Computed values

1. (0001)-oriented trigonal ThCu2Sb2 surface [P-3m1]: r²SCAN+rVV10 work function 5.05 eV
2. BaNi2B2C [I4/mmm], (112) surface, no spin: r2SCAN work function 2.97 eV
3. hcp Cd [P63/mmc], (0001) surface: r²SCAN+rVV10 work function 3.98 eV [experimental value: Cd (hexagonal close packed, P63/mmc): work function = 4.22 eV]
4. (001)-oriented tetragonal BaYBi surface [I4/mmm]: PBE work function 1.84 eV
5. (001)-oriented tetragonal La2Ru2Al surface [P4/mbm]: r2SCAN work function 2.28 eV
6. PrZrGe [I4/mmm], (001) surface: r2SCAN work function 2.42 eV
7. (110)-oriented cubic AcPd2Pb surface [Fm-3m]: r²SCAN+rVV10 work function 2.76 eV
8. (001)-oriented orthorhombic Ba2Pt2Al surface [Immm]: PBE work function 1.85 eV
9. (001)-oriented monoclinic ordered W0.25Mo1.75N3 surface [C2]: r2SCAN work function 7.15 eV
10. hexagonal LiBC (lithium borocarbide) [P63/mmc], (0001) facet: r²SCAN+rVV10 work function 1.92 eV
11. HfZr2 [C2/m], (31-3) surface: r2SCAN work function 3.84 eV
12. LaAlSi [P-6m2], (11-22) surface: r2SCAN work function 3.55 eV
13. MgAg2Cd [Fm-3m], (110) surface: PBE work function 4.24 eV
14. (001)-oriented tetragonal LaCo2B2 surface [I4/mmm], without spin polarization: r2SCAN work function 1.94 eV
15. (111)-oriented fluorite-type niobium dihydride surface [Fm-3m]: r²SCAN+rVV10 work function 4.26 eV
16. LiSr2Pt [Fm-3m], (210) surface: r2SCAN work function 2.68 eV
17. BaAcAg2 [P21/m], (001) surface: r2SCAN work function 2.42 eV
18. (112)-oriented tetragonal NbRh surface [P4/mmm]: PBE work function 3.90 eV
19. (100)-oriented cubic Ir2BeAl surface [Fm-3m]: r2SCAN work function 4.46 eV
20. (112)-oriented tetragonal BaSc2Ga2 surface [I4/mmm]: PBE work function 3.25 eV
21. (100)-oriented cubic LuAuSn surface [F-43m]: r²SCAN+rVV10 work function 3.82 eV
22. K3Au5In [Imma], (141) surface: r²SCAN+rVV10 work function 3.14 eV
23. (0001)-oriented rhombohedral NbBS surface [R-3m]: r2SCAN work function 5.81 eV
24. (110)-oriented cubic ScTiRu2 surface [Fm-3m]: r²SCAN+rVV10 work function 4.29 eV